Ta2NbSe4 (space group Pm) was studied in DFT (PBEsol), where its formation energy per atom equals -0.84 eV atom⁻¹. FeCoAl4O8 (space group F-43m) was studied in MACE-MPA-0 (machine-learned potential) (remark: not the ground state), where its atomic volume equals 9.9 Å^3/atom. U3O8 (triuranium octoxide) (space group P-31m) was studied in HSE12s, where its magnetization M equals 0.18 Bohr magnetons per atom. Within SCAN, Y4Ag2InGa (space group R-3m) is found to have a density of states within about 0.2 eV of the Fermi energy of 0.596 states/eV per atom.